1. Rb₂Li₂PdO₄ (C2/m): r2SCAN calculated electronic band gap 1.11 eV
2. Ba₄GaAs₄ (P4₂/nmc): HSE06 calculated electronic band gap 0.00 eV
3. HfTaSnC (P3̄m1): r2SCAN calculated electronic band gap 0.00 eV
4. BaVN₃ (Cmcm): r2SCAN calculated electronic band gap 0.00 eV
5. CrSi₂ (I4/mmm): HSE06 calculated electronic band gap 0.00 eV [measured: CrSi2 (hexagonal): band gap 0.35 eV (indirect, optical measurements)]
6. Ca10(PO4)6Se (P-3): HSE06 calculated electronic band gap 4.97 eV
7. Na2HoTmSe4 (P2/m): r²SCAN+rVV10 (remark: 4f levels left out) calculated electronic band gap 2.22 eV
8. RbMnAs (P4/nmm): HSE06 calculated electronic band gap 1.71 eV
9. CuI₂Br₄ (P1): r²SCAN+rVV10 calculated electronic band gap 0.14 eV
10. NaPbCuO₄ (Imma): HSE06 calculated electronic band gap 1.42 eV
11. Cs2MnI2Cl2 (C2/m): HSE06 calculated electronic band gap 4.48 eV
12. AgSc(SeO₃)₂ (Pnma): HSE06 calculated electronic band gap 5.21 eV
13. CsYbP2O7 (P21/c): HSE06 calculated electronic band gap 4.95 eV
14. Ru2ZrSn (P4/mmm): r2SCAN calculated electronic band gap 0.00 eV
15. ZrTi₂O₆ (P1): r2SCAN calculated electronic band gap 3.16 eV
16. NH₄CaBr₃ (P2₁): HSE06 calculated electronic band gap 5.66 eV